Simulation summary

HSE06 predicts that Ag<sub>2</sub>CdSSe<sub>3</sub>Si (Cm) (remark: doubtful: it includes the strain energy of another functional's geometry) has a formation energy of -0.49 eV/atom.

PBEsol predicts that CaMg3O2S2 (C2) has a volume of 16.5 Å³/atom.

HSE06 gives Ag<sub>3</sub>FO<sub>4</sub>S (P-43m) (-3% uniaxial strain along [110], other dimensions held) (remark: without LO-TO splitting) a highest zone-center phonon frequency of 1103 cm-1.

PBEsol+U gives CrO<sub>7</sub>P<sub>2</sub>Zn (P1) a theoretical band gap of 2.65 eV.